Simulation summary

| Formula | Symmetry | System | Method | Remark | Mean electron effective mass [m_e] |
|---|---|---|---|---|---|
| BaSrHf2O6 | P4/mmm | - | DFT-r2SCAN | - | 0.48 |
| BeZnGe2As2P2 | C2 | - | mBJ | doubtful | 0.51 |
| YAl5N6 | C2/m | - | DFT-PBEsol | - | 0.36 |
| AuGaO3 | Cc | - | PBE+D3(BJ) | doubtful | 1.67 |
| Cd3Se2S | Cmc21 | - | DFT (LDA) | - | 0.08 |
| MgPb3I8 | P2/m | - | revPBE+D3(BJ) | - | 0.40 |
| Ga8Se5TeS2 | - | sheet | PBEsol+D3(BJ) | - | 0.18 |
| Sb6SSe2Te6 | Cm | sheet, 2 layers | PBE+D3(BJ) | - | 0.11 |
| Y2ScInN4 | C2/m | - | DFT-PBE | - | 0.34 |
| Y2Bi2Se3Te3 | Cm | - | r2SCAN+rVV10 | - | 0.26 |
| Ba2ZrPbO6 | Fm-3m | - | TASK | - | 0.36 |
| BiSbSe2Te | P2/m | - | PBE+D3(BJ) | - | 0.11 |